monoclinic CdIn3GeN5 (P2_1) | HSE06 with spin-orbit coupling where it matters, at 300 K | electron density-of-states effective mass (HSE06) 0.11 m_e
HgCdS2 (Pna21), carriers: electrons | HSE06 with spin-orbit coupling where it matters, at 300 K | electron density-of-states effective mass (HSE06) 0.12 m_e
TeO3 (P321), carriers: electrons | HSE06 with spin-orbit coupling where it matters, at 300 K | electron density-of-states effective mass (HSE06) 0.49 m_e